According to DFT-r2SCAN, the (20-25) surface of 9R-BaRuO3 [R-3m] has a surface energy of 0.99 J/m^2. According to DFT-r2SCAN, a (1 0 3) slab of α-ThSi2-type lanthanum digermanide [#141] has a surface energy of 0.65 J/m^2. At the DFT-r2SCAN level, rocksalt lanthanum monotelluride [#225] shows a theoretical density of 6.46 g/cm^3, a formation energy with respect to competing phases of -105 meV atom⁻¹, a crystal binding energy relative to isolated atoms of 4.94 eV per atom and a D(E_F) of 0.71 per eV per atom. In experiments on it, the density is 6.68 g/cm³ (cubic, theoretical density). At the Eliashberg theory (on r2SCAN's linear response, with PBEsol's spin-orbit correction) level, trigonal HfNbInC [#164] shows an electronic heat capacity coefficient calculated with r2SCAN, after any correction for spin-orbit interaction of 2.65 mJ/(mol K²), a r2SCAN superconducting critical temperature from the anisotropic Eliashberg equations with any spin–orbit coupling (SOC) correction applied of 0.0 K, an electron-phonon coupling constant λ of 0.22, an isotropic Eliashberg T_c of 0.0 K, a λ⟨ω²⟩ (r2SCAN, with any SOC correction) of 206 meV² and an α²F-weighted log-average phonon energy from r2SCAN, including any correction for SOC of 20.6 meV. At the DFT-r2SCAN level, monoclinic YAuZn11 [#12] shows an atomic volume of 15.5 Å³ per atom. At the DFT-HSE06 level, trigonal KPbIO6 [#149] shows a theoretical band-gap energy of 3.21 eV. According to DFT-PBEsol, orthorhombic Nb3SiC [#63] has a room-temperature resistivity of 35.1 micro-ohm cm. According to r2SCAN+D4, Y4N3 [R-3m] has a shear elastic modulus of 65 GPa and an elastic modulus of 164 GPa. According to r2SCAN+rVV10, orthorhombic lithium phosphate monobasic [#33] has a theoretical density of 2.17 g/cm^3, a formation energy with respect to competing phases of -14 meV atom⁻¹ and a crystal binding energy relative to isolated atoms of 4.64 eV per atom. In the lab, it shows a density of 2.03 g/cm³. At the r2SCANh level, RbScO2 [P63/mmc] (remark: without LO-TO splitting) shows an ω_max(Γ) of 613 cm^-1. At the HSE06+D3 level, tetragonal CuZnAuSiTe4 [#82] shows a theoretical band-gap energy of 0.92 eV. According to r2SCAN+rVV10, rhombohedral Y3ScS6 [#148] has a bulk modulus B of 74 GPa. At the DFT-r2SCAN level, rhombohedral Sr2P [#166] shows a ΔE_f of -1.02 eV per atom. According to DFT-r2SCAN, orthorhombic Sr2Ir2Ge [#71] has a shear elastic modulus of 37 GPa and an elastic modulus of 98 GPa. At the DFT-r2SCAN level, a (0 2 1) slab of monoclinic calcium pyroniobate [#12] shows a surface energy of 0.83 J/m^2. According to r2SCAN+rVV10, hexagonal Y10In3Bi3 [#189] has a theoretical density of 6.68 g/cm^3, a formation energy with respect to competing phases of -26 meV atom⁻¹, a crystal binding energy relative to isolated atoms of 4.44 eV per atom and a D(E_F) of 0.42 per eV per atom. At the DFT-r2SCAN level, SrGe2 [Pnma] shows a theoretical minimum vertical gap between the valence and conduction bands of 0.87 eV. At the DFT-r2SCAN level, tetragonal Sr2ZnF2 [#139] shows a site magnetic moment (max.) of 0.17 μB, a spontaneous magnetization of 0.00 T, a magnitude of the spin polarization at the Fermi level of 0.00 % and a ferromagnetic stabilization energy relative to the lowest competing magnetic order of -24 meV per magnetic atom. According to DFT-r2SCAN, cubic Nb2Ru6B [#225] has an atomic volume of 13.7 Å³ per atom. According to r2SCAN+U, ilmenite-type CuVO3 [#148] has a Γ_4ph/Γ_total of heat-carrying phonons at room temperature (r2SCAN+U, BTE) of 19.8 %. At the DFT-r2SCAN level, a (3 0 2) slab of orthorhombic SrDy2O4 [#62] shows a surface energy of 1.26 J/m^2. At the HSE06+D3 level, AgCuInGaTe4 [I-4] shows a ΔE_f of -0.32 eV per atom. According to BSE on r2SCAN, monoclinic strontium hexahydroxozincate [#14] (element: O, site: O3) has a BSE depth of the lowest-energy O K-edge XAS peak below the CBM of -0.3 eV and an O K-edge linear dichroism of 2.79 Mb. According to r2SCAN+U, Zn2Cr5(PO4)6 [P-1] (remark: without scattering by spins) has a κ_ph,a (300 K, r2SCAN+U BTE) of 5.29 W/m·K, a lattice thermal conductivity along the b axis at room temperature (BTE, r2SCAN+U) of 4.99 W/m·K, a c-axis lattice thermal conductivity at room temperature from the Boltzmann transport equation with r2SCAN+U of 4.75 W/m·K, a lattice thermal conductivity along the most conductive direction at room temperature (BTE, r2SCAN+U) of 5.35 W/m·K and a κ_l,avg (300 K, isotopically pure, BTE, r²SCAN+U) of 5.04 W/m·K.